Computed values

crystal, symmetry, system, functional, remark, result
4H-SiC, -, "complex of a substitutional Al impurity at the Si site and a substitutional Al impurity at the Si site (Al_Si–Al_Si), 4H polytype, charge 0, spin 1, on the quasi-cubic site of Si and the quasi-cubic site of Si, about Cs symmetry, nucleus: Si with 4 C at 1.83 to 1.90 Å, 1.83 Å from the atom with the most spin", PBEsol on HSE06 geometries, the ground state is unsure; probably depends on the cell's size, spin density integrated over the atom's Voronoi cell 0.006 electrons
monoclinic HfO2, P21/c, "complex of an O vacancy defect and a substitutional Ca impurity at the Hf site (v_O–Ca_Hf), charge +1, spin 1/2, on the O site with 3 Hf at a mean 2.08 Å, about C1 symmetry, nucleus: Hf with 7 O at 2.04 to 2.23 Å, 2.23 Å from the atom with the most spin", DD-PBE0 on HSE06 geometries, this charge is never the stable one, spin density integrated over the atom's Voronoi cell -0.013 electrons
Ge, -, "substitutional Ag (Ag_Ge), at the measured lattice, charge -2, spin 1/2, about Cs symmetry, nucleus: Ge with 4 Ge at 2.44 to 2.45 Å, 3.99 Å from the atom with the most spin, mean of 3 alike", DD-PBE0 on HSE06 geometries, probably depends on the cell's size; sensitive to the k-mesh, spin density integrated over the atom's Voronoi cell 0.020 electrons
rutile TiO2, P42/mnm, "Tc on Ti's site, charge 0, spin 3/2, about D2h symmetry, nucleus: Ti with 6 O at 1.93 to 2.00 Å, 3.57 Å from the atom with the most spin, mean of 4 alike", r2SCAN on HSE06 geometries, -, spin density integrated over the atom's Voronoi cell 0.019 electrons
zinc-blende SiGe, -, "substitutional Ni impurity at the Si site (Ni_Si), an ordered alloy, charge +1, spin 1/2, about C3v symmetry, nucleus: Si with 4 Ge at 2.40 to 2.41 Å, 3.91 Å from the atom with the most spin, mean of 3 alike", r2SCAN on HSE06 geometries, sensitive to the k-mesh, spin density integrated over the atom's Voronoi cell 0.018 electrons
cubic diamond (C), -, "complex of substitutional O and substitutional Ge (O_C–Ge_C), charge +1, spin 1/2, about Cs symmetry, nucleus: C with 4 C at 1.53 to 1.54 Å, 3.7 Å from the atom with the most spin, mean of 2 alike", r2SCAN on HSE06 geometries, -, spin density integrated over the atom's Voronoi cell 0.011 electrons
tetragonal rutile SnO2, -, "substitutional Pd impurity at the Sn site (Pd_Sn), charge +1, spin 1/2, about C2v symmetry, nucleus: Sn with 6 O at 2.06 to 2.13 Å, 4.84 Å from the atom with the most spin", PBEsol on HSE06 geometries, -, spin density integrated over the atom's Voronoi cell 0.000 electrons
gallium phosphide (GaP), -, "complex of a substitutional O impurity at the P site and a substitutional N impurity at the P site (O_P–N_P), charge 0, spin 1/2, about Cs symmetry, nucleus: P with 4 Ga at 2.35 to 2.38 Å, 5.51 Å from the atom with the most spin", DD-PBE0 on HSE06 geometries, -, spin density integrated over the atom's Voronoi cell 0.014 electrons
gallium nitride (GaN), -, "complex of F at an interstitial site and a substitutional Fe impurity at the Ga site (F_i–Fe_Ga), charge -1, spin 5/2, about Cs symmetry, nucleus: Fe with 1 F at 1.95 Å and 4 N at 1.98 to 2.06 Å, part of the defect and with the most spin", HSE06, -, spin density integrated over the atom's Voronoi cell 4.163 electrons; s-projected spin magnetization within the atom's PAW sphere 0.015 electrons; l = 1 component of the spin population in the atom's PAW sphere 0.061 electrons; d-projected spin magnetization within the atom's PAW sphere 4.008 electrons
beta-Ga2O3, -, "complex of a substitutional Zr impurity at the Ga site and a substitutional Li impurity at the Ga site (Zr_Ga–Li_Ga), charge +1, spin 1, on the Ga site with 4 O at a mean 1.84 Å and the Ga site with 6 O at a mean 2.00 Å, about C1 symmetry, nucleus: Ga with 4 O at 1.81 to 1.89 Å, 3.54 Å from the atom with the most spin", PBEsol on HSE06 geometries, -, spin density integrated over the atom's Voronoi cell -0.004 electrons
zinc-blende GaAs, F-43m, "interstitial Ir, charge +2, spin 1/2, about Cs symmetry, nucleus: Ir with 4 As at 2.42 to 2.46 Å and 1 Ga at 2.43 Å, part of the defect and with the most spin", r2SCAN on HSE06 geometries, -, spin density integrated over the atom's Voronoi cell 0.448 electrons
hafnium zirconium oxide (HfZrO4), Pc, "complex of H at an interstitial site and a substitutional Y impurity at the Zr site (H_i–Y_Zr), polar orthorhombic phase, Hf and Zr in alternate (001) planes, charge +1, spin 1/2, about C1 symmetry, nucleus: Hf with 7 O at 2.05 to 2.22 Å, 2.15 Å from the atom with the most spin", HSE06, "a lower, rearranged state exists", spin density integrated over the atom's Voronoi cell -0.019 electrons; s-projected spin magnetization within the atom's PAW sphere -0.001 electrons; l = 1 component of the spin population in the atom's PAW sphere -0.001 electrons; d-projected spin magnetization within the atom's PAW sphere -0.019 electrons
BN, F-43m, "complex of a substitutional C impurity at the N site and a substitutional C impurity at the N site (C_N–C_N), charge -1, spin 1/2, about C2v symmetry, nucleus: C with 4 B at 1.56 to 1.62 Å, part of the defect and with the most spin, mean of 2 alike", r2SCAN on HSE06 geometries, -, spin density integrated over the atom's Voronoi cell 0.241 electrons
alpha-quartz SiO2, P3221, "complex of a substitutional S impurity at the O site and a substitutional F impurity at the O site (S_O–F_O), charge 0, spin 1/2, about C1 symmetry, nucleus: F with 1 Si at 1.58 Å, part of the defect, 2.88 Å from the atom with the most spin", PBEsol on HSE06 geometries, this charge is never the stable one, spin density integrated over the atom's Voronoi cell 0.001 electrons
HfSiO4, I41/amd, "substitutional Sn impurity at the Hf site (Sn_Hf), charge -1, spin 1/2, about D2d symmetry, nucleus: Hf with 8 O at 2.08 to 2.32 Å, 3.61 Å from the atom with the most spin, mean of 4 alike", r2SCAN on HSE06 geometries, this charge is never the stable one, spin density integrated over the atom's Voronoi cell 0.003 electrons
Si, -, "complex of substitutional Te and substitutional Au (Te_Si–Au_Si), charge 0, spin 1/2, about Cs symmetry, nucleus: Si with 4 Si at 2.36 to 2.37 Å, 3.81 Å from the atom with the most spin, mean of 2 alike", HSE06, -, spin density integrated over the atom's Voronoi cell 0.043 electrons; s-projected spin magnetization within the atom's PAW sphere 0.003 electrons; l = 1 component of the spin population in the atom's PAW sphere 0.010 electrons; d-projected spin magnetization within the atom's PAW sphere 0.004 electrons
hexagonal La2O3, P-3m1, "complex of a substitutional Ge impurity at the La site and a substitutional Ge impurity at the La site (Ge_La–Ge_La), charge -1, spin 1/2, about C1 symmetry, nucleus: La with 7 O at 2.30 to 2.93 Å, 3.82 Å from the atom with the most spin", PBEsol on HSE06 geometries, this charge is never the stable one, spin density integrated over the atom's Voronoi cell 0.009 electrons
aluminum nitride (AlN), -, "complex of a substitutional Y impurity at the Al site and a substitutional Ti impurity at the Al site (Y_Al–Ti_Al), charge -1, spin 1, about Cs symmetry, nucleus: Ti with 5 N at 2.04 to 2.69 Å, part of the defect and with the most spin", PBEsol on HSE06 geometries, -, spin density integrated over the atom's Voronoi cell 1.310 electrons
alpha-Al2O3, R-3c, "complex of a substitutional Y impurity at the Al site and a substitutional Cl impurity at the O site (Y_Al–Cl_O), charge +2, spin 1/2, about C1 symmetry, nucleus: Y with 9 O at 2.07 to 3.01 Å and 1 Cl at 2.55 Å, part of the defect, 4.1 Å from the atom with the most spin", r2SCAN on HSE06 geometries, -, spin density integrated over the atom's Voronoi cell 0.010 electrons
ZrSiO4, I41/amd, "N on O's site, charge +2, spin 1/2, about C1 symmetry, nucleus: Si with 3 O at 1.59 to 1.60 Å and 1 N at 1.83 Å, 1.83 Å from the atom with the most spin", HSE06, "a lower, rearranged state exists", spin density integrated over the atom's Voronoi cell 0.000 electrons; s-projected spin magnetization within the atom's PAW sphere -0.003 electrons; l = 1 component of the spin population in the atom's PAW sphere -0.007 electrons; d-projected spin magnetization within the atom's PAW sphere 0.002 electrons
tetragonal SrTiO3, -, "substitutional Rh impurity at the Ti site (Rh_Ti), charge 0, spin 1/2, about C1 symmetry, nucleus: Rh with 6 O at 1.93 to 2.01 Å, part of the defect and with the most spin", PBEsol on HSE06 geometries, some of the distortion may be the host's own, spin density integrated over the atom's Voronoi cell 0.533 electrons
C-type Y2O3, -, "complex of a substitutional Si impurity at the Y site and a substitutional Si impurity at the Y site (Si_Y–Si_Y), charge +1, spin 1/2, on the Y site with 6 O at a mean 2.28 Å and the Y site with 6 O at a mean 2.28 Å, about C1 symmetry, nucleus: Y with 6 O at 2.17 to 2.56 Å, with the most spin", DD-PBE0 on HSE06 geometries, this charge is never the stable one, spin density integrated over the atom's Voronoi cell 0.279 electrons